Calculated properties

Bi2Ag9Y (No. 2) was studied in HSE, where its DOS near EF (about ±0.4 eV) equals 0.375 states/eV per atom.

Within r2SCAN+rVV10, Pd incorporated on the Cu sublattice in Cu4IrNb (No. 216) (1 in 16) is found to have a DOS near EF (about ±0.4 eV) of 0.387 states/eV per atom.

In2Cu6Au (No. 12) was studied in HSE, where its DOS near EF (about ±0.4 eV) equals 0.239 states/eV per atom.

A neutral missing Si atom (14-fold site) in MoHfSi4 (No. 123) (24-atom cell) was studied in r²SCAN, where its DOS near EF (about ±0.4 eV) equals 0.387 states/eV per atom.

Within r2SCAN+rVV10, Cr incorporated on the Fe sublattice in cubic FeBaO3 (No. 221) (1 in 7) is found to have a DOS near EF (about ±0.4 eV) of 0.088 states/eV per atom, a spin polarisation near the Fermi level of 56.50 %, a net μ_spin per cell of 26 μB and a largest local spin magnetic moment μ_spin of 3.797 μB.

A neutral O interstitial in PdCoAs6 (No. 12) (32-atom cell) was studied in GGA-PBEsol (remark: doubtful), where its DOS near EF (about ±0.4 eV) equals 0.364 states/eV per atom.

Within HISS, Se incorporated on the P sublattice (site 1 of 3) in W2P3 (No. 12) (1 in 18) is found to have a DOS near EF (about ±0.4 eV) of 0.218 states/eV per atom.

Within r2SCAN+D3(BJ), As incorporated on the N sublattice (next to 4 Ta) in Ta2ZrN4 (No. 63) (6.25% As) (remark: doubtful: the cells may differ in a second way, such as a distortion that only some of them made, so their differences needn't come from the stated change) is found to have a DOS near EF (about ±0.4 eV) of 0.215 states/eV per atom.

Within r²SCAN, Mg3RuPd2In3 (P-62m) is found to have a DOS near EF (about ±0.4 eV) of 0.393 states/eV per atom, a Voigt–Reuss–Hill shear modulus of 33.74 GPa, an E_Hill of 90.20 GPa, an elastic stiffness c11 of 153.1 GPa, an elastic stiffness c12 of 89.16 GPa and an elastic stiffness c13 of 69.31 GPa.

Al incorporated on the Ni sublattice (14-fold site) in Ni2Ge (No. 194) (8.33% Al) was studied in MS0, where its DOS near EF (about ±0.4 eV) equals 0.449 states/eV per atom.

Ni incorporated on the Ru sublattice in Ru2Sc3Mg (No. 123) (1 in 8) was studied in r²SCAN, where its DOS near EF (about ±0.4 eV) equals 0.518 states/eV per atom.

Within r²SCAN, neutral interstitial Rh in Rh2CaO6 (No. 162) (27-atom cell) is found to have a DOS near EF (about ±0.4 eV) of 0.372 states/eV per atom, a spin polarisation near the Fermi level of -48.95 %, a net μ_spin per cell of 8.998 μB and a largest local spin magnetic moment μ_spin of 0.850 μB.